{"compound": "gaseous RuH(NHSi(NH2)3)(C6H6)", "method": "ωB97X-D3(BJ)", "electric dipole moment [D]": 1.87}
{"compound": "amorphous indium gallium zinc oxide with an atomic ratio of In:Ga:Zn = 5:1:3", "system": "O atom (bonded to 2 In, 1 Ga and 1 Zn at 1.89 to 2.12 Å), defect-free quenched configuration #3", "method": "r2SCAN with semicore states", "remark": "such values missed their lab check; a learned potential made the glass; the sign means little, as η is near 1", "¹⁷O C_Q [MHz]": -2.51}
{"compound": "reaction Ru(acac)(CO)* → Ru(CO)* + acac* on Ru/Si-terminated CsCl-type RuSi(110)", "system": "acac: acetylacetonate", "method": "harmonic transition-state theory on rev-vdW-DF2", "remark": "this method missed its lab check on barriers", "log₁₀ of the forward rate constant kf (s⁻¹) at 200 °C": 1.6, "log₁₀ of the forward rate constant kf (s⁻¹) at 300 °C": 3.8, "log₁₀ of the forward rate constant kf (s⁻¹) at 400 °C": 5.3, "log₁₀(k_−1/s⁻¹), reverse step, per site with θ = 1 for each reacting adsorbate, T = 300 °C": 11.9}
{"compound": "Al", "space_group": "Fm-3m", "system": "decohesion at a (111) layer of zirconium atoms substituting for aluminum, 1 Zr per 4 primitive in-plane unit cells (planar density 3.63 × 10¹⁴ cm⁻²), electrically neutral cell, fracture plane between layers initially 2.30 Å apart", "method": "PBEsol on rescaled r2SCAN geometries", "remark": "not checked against measurements", "change in the work of rigid separation from the pure host value, per zirconium atom [eV]": 0.47, "rigid-block cohesive strength estimated at the separation of maximum traction in r2SCAN [GPa]": 14.0, "relative change in peak traction compared with the pure crystal, estimated at the r2SCAN peak opening [%]": 15.5}